Simulation summary

Task: estimate the r2SCAN+U result for K2MnO7V2 in R-3m (remark: the magnetic order is undecided).
Answer: total magnetic moment per atom 0.4 μB/atom